DFT results

Calculations on Sc3Ni2Al4 (P-6, #174) with r²SCAN yield a formation energy of -0.63 eV per atom.
With r2SCAN+rVV10, we obtain for InTeCl (P21/c) a formation energy of -0.88 eV per atom.
Calculations on Y4Bi3Te (R-3m, #166) with rev-vdW-DF2 yield a formation energy of -1.09 eV per atom.
With vdW-DF-cx, we obtain for HfWSi (Pnma, #62) a formation energy of -0.64 eV per atom.
Calculations on CdInSbTe (Pmn21) with r2SCAN+rVV10 yield a formation energy of -0.35 eV per atom.
Calculations on TiMoB2 (Amm2, #38) with r²SCAN yield a formation energy of -0.87 eV per atom.
With r²SCAN, we obtain for TiMo (Pm-3m) a formation energy of 0.00 eV per atom.
Calculations on Mg3Au2Hg (P4/mmm, #123) with r²SCAN yield a formation energy of -0.49 eV per atom.
Calculations on Lu2CdS4 (Fd-3m, #227) with HSE yield a formation energy of -1.85 eV per atom.
With r²SCAN, we obtain for AuScSe2 (R-3m, #166) a formation energy of -1.19 eV per atom.
Calculations on RbMgAlF6 (Imma, #74) with r2SCAN+rVV10 yield a formation energy of -3.77 eV per atom.
Calculations on ZnMoO2 (C2/m) with HSE yield a formation energy of -1.28 eV per atom.
With r2SCAN+rVV10, we obtain for BaCaZr2O6 (I4mm) a formation energy of -3.57 eV per atom.
With rev-vdW-DF2, we obtain for CdGa4Sb4S (R3m, #160) a formation energy of -0.23 eV per atom.
Calculations on Li2ZrCl6 (P-31m, #162) with r2SCAN+rVV10 yield a formation energy of -2.17 eV per atom.
Calculations on NbGeH (P-6m2, #187) with r²SCAN yield a formation energy of -0.36 eV per atom.
With r2SCAN+rVV10, we obtain for SrCuSF (P4/nmm) a formation energy of -2.34 eV per atom.
Calculations on DyNi4P2 (P42/mnm) with r²SCAN yield a formation energy of -0.87 eV per atom.
With HSE, we obtain for Cu3TeS2 (C2/m, #12) a formation energy of -0.14 eV per atom.
Calculations on Ti3Si4 (Cmcm, #63) with r²SCAN yield a formation energy of -0.58 eV per atom.
Calculations on HoTaC2 (R-3m, #166) with GGA-PBEsol yield a formation energy of -0.60 eV per atom.
Calculations on TiS3 (P21/m, #11) with rev-vdW-DF2 yield a formation energy of -1.09 eV per atom.
Calculations on Th3In2C (Cmmm) with r²SCAN yield a formation energy of -0.42 eV per atom.
With r²SCAN, we obtain for TaNbC2 (R-3m, #166) a formation energy of -0.67 eV per atom.